When the (110) surface of FeNiP4 in P2/m (5.0 Å film) is calculated with PBEsol (remark: doubtful), the work function φ is 4.68 eV.

We ran LDA on a neutral vacancy on the Mo sublattice in ordered W0.5Mo0.5 in P4/mmm ((001) biaxial strain ε = +0.75%, 32-atom cell, W-rich limit) (remark: doubtful: it includes the strain energy of another functional's geometry) and found that its defect formation energy is 3.95 eV.

We ran PBEsol on a 2D slab of PtPdCl4 and found that its lattice constant a is 6.241 Å, its b-axis lattice constant is 8.399 Å, its mean nearest-neighbour distance is 2.287 Å, its thickness d from the bottommost to the topmost atom is 4.982 Å and its mean separation ⟨d⟩ between chlorine and its 2 closest neighbors is 2.292 Å.

When TiZrBa2O6 in P4/mmm is calculated with MACE-MPA-0 (machine-learned potential), the cell volume per atom is 14.2 Å3/atom.

We ran r²SCAN+D3(BJ) on a 2D slab of GaInSSe in R3m (layer count 2) (remark: doubtful) and found that its electron affinity χ is 4.79 eV.

When P substituting for C in TiNbC2 in R-3m (1 in 14) is calculated with r2SCAN, the ΔE_sub is 1.33 eV.

We ran SevenNet-0 (machine-learned potential) on Li2SeO4 in Cmcm and found that its heat of formation is -1.42 eV/atom. In experiments on Li2SeO4 (R-3), the formation enthalpy is -1127.7 kJ/mol (single crystal, 298.15 K, solution calorimetry).

When Mg3P2(10-11) in P-3m1 (film thickness 12.5 Å) is calculated with optB88-vdW, the ionization energy is 5.91 eV.